Q: What does PET-MAD-S 1.6 (machine-learned potential) give for a L21 AlRu₂Ti(110) slab (d_slab = 8.5 Å)?
A: The surface energy is 2.75 J/m².